Simulation summary

RPBE on rescaled rev-vdW-DF2 geometries run on adatom of oxygen on the NiAl(110) surface terminated by a mixed aluminum–nickel layer, 1.4 O atoms/nm², most stable site (remark: the same calculation in rev-vdW-DF2 missed its lab check on pure metals) finished: adsorption energy of O relative to H2O(g) − H2(g) (negative = exothermic) = -0.45 eV
r2SCAN run on Pt in Fm-3m, interstitial B at the intrinsic stacking fault on (111) (remark: not checked against measurements) finished: segregation energy for the most stable site in the planar fault, with negative values meaning binding = -0.302 eV
HSE06 run on InGaZnO4 in P2/m, zirconium-on-gallium substitution, with its cations ordered, in its lowest form at each charge (remark: not checked against measurements) finished: E_f(strained) − E_f(unstrained) for q = +1 at E_F = E_VBM, hydrostatic ΔV/V_0 = -1.5% = 193 meV, E_f(strained) − E_f(unstrained) for q = +1 at E_F = E_VBM, hydrostatic ΔV/V_0 = +1.5% = -188 meV, change in defect formation energy at -2% biaxial strain in the (001) plane for charge state +1, with the Fermi level at the VBM = -72 meV, change in defect formation energy at +2% biaxial strain in the (001) plane for charge state +1, with the Fermi level at the VBM = 104 meV, ΔE^f (q = +1, E_F = E_v, σ ∥ [100], ε = -1%) = -17 meV, ΔE^f (q = +1, E_F = E_v, σ ∥ [100], ε = +1%) = 16 meV
ωB97M-V//ωB97X-D3(BJ) run on gaseous B(CF3)2, name: bis(trifluoromethyl)boron finished: B 2p character of the orbital vacated on vertical ionization = 57 %, B 2s character of the orbital vacated on vertical ionization = 18 %, F 2p character of the orbital vacated on vertical ionization = 10 %, residual weight of the vertically ionized orbital after projecting out the occupied free-atom shells = 10 %, r_rms (ionized orbital, vertical ionization) = 1.4 Å
optB88-vdW//rev-vdW-DF2 run on the reaction MoOCl4* + SiI3* → MoOCl3* + SiClI3* on Si-terminated tetragonal MoSi2(112) (remark: this method puts whole depositions too far uphill; the surface itself rearranges; an adsorbate has partly split) finished: reaction energy E_rxn, non-interacting separate adsorbates = -0.89 eV
r2SCAN+rVV10//rev-vdW-DF2 run on elementary step CH3I* → CH3* + I* on the Si-terminated (011) surface of MnP-type RhSi (axes b < a < c) (remark: not checked against measurements) finished: reaction energy E_rxn, non-interacting separate adsorbates = -1.74 eV
HSE06 run on diamond cubic Si in Fd-3m, Pt on Si's site next to Sn on Si's site, net spin 0 μB at charge 0 and 1 μB at charge -1 (remark: the spin is unsure; from an extrapolated curve; such barriers missed their lab check, and real ones can be far lower) finished: classical barrier to electron trapping by the defect in charge state 0, from configuration-coordinate curves = 0.00 eV
HSE06-D3(BJ) on r2SCAN+rVV10 geometries run on one He atom on free-standing monolayer h-BN with a single N vacancy, the relaxed defect's two sides differ, and one is called the upper (remark: r2SCAN+rVV10 missed its lab check on the few such cases measured; partly strain, at r2SCAN+rVV10's lattice constant) finished: ΔE_TS for permeation (vs. free gas) = 3.62 eV, barrier to pass through the sheet from its physisorption well on the upper side = 3.64 eV
B2GP-PLYP-D3(BJ)//ωB97X-D3(BJ) run on gas-phase dissociative electron attachment e⁻ + Al(CH2SiMe3)Cl2 → AlCl2⁻ + CH2SiMe3 (remark: not checked against measurements) finished: thermodynamic threshold (T = 0 K) = 1.37 eV
HSE06 ΔSCF on r2SCAN geometries run on amorphous In-Ga-Zn oxide (In:Ga:Zn = 2:1:1), O atom (neighbours Ga at 2.03 Å (which has 5 O), In at 2.03 Å (4 O), In at 2.27 Å (5 O), In at 2.28 Å (5 O); 2.56 Å from the defect) at an O vacancy holding one H (charge +1; as H on metal; the missing O was bonded to 4 In; nearest metals In at 2.0 Å, In at 2.3 Å, In at 2.5 Å, In at 2.7 Å and In at 3.6 Å) (remark: not checked against measurements; a learned potential made the glass; without the cell's charged background, about 0.2 eV higher per unit of positive charge) finished: E_B(O 1s) − ⟨E_B(O 1s, defect-free film)⟩ = 0.58 eV
r2SCAN run on 180° domain wall on the (31-40) plane in wurtzite CuBr, an IDB* with a kink every 3½ cells, whose step moves those kinks, at +3% biaxial strain across the polar axis (remark: not checked against measurements) finished: domain wall energy = 21.7 mJ/m², domain-wall sideways-motion barrier per unit area (entire wall advancing one step) = 18.9 mJ/m², ΔP (across the wall) = 52.9 μC/cm²
rev-vdW-DF2 run on the reaction Al(CH3)Br* → AlBr* + CH3* on Mo(111) finished: Al–C distance in the transition state, breaking bond = 3.63 Å, transition-state imaginary-mode wavenumber with immobile slab atoms, sign dropped = 118 1/cm, q_Bader(ads) at the TS = -0.32 e, zero-point energy correction to the forward activation energy = -0.04 eV